hexagonal Al₂BeLiSb₃ (No. 173) by r2SCAN -> formation energy -0.27 eV/atom
Zr3TaW2TcNiC4 (P4mm) by PBEsol -> magnetic moment 0.00 μB/atom
monoclinic InCoBaO₄ (No. 4) by r2SCAN+U -> density 6.74 g/cm³, energy above competing phases 85 meV/atom
orthorhombic SnMnIr₂ (No. 47) by r2SCAN -> volume 15.4 Å³/atom